Calculated properties

According to PBEsol+DMFT, dicobalt boride (space group I4/mcm, #140) has a long-time d-shell moment in the paramagnet (maximum over sites) of 0.453 Bohr magnetons and a maximum instantaneous local moment of a d shell of 1.493 Bohr magnetons.

At the r2SCAN level, Au at the Al position (Au_Al) in gahnite (zinc aluminate) (substitution level 1/16) (remark: doubtful) shows a calculated largest gap near EF of 1.624 eV.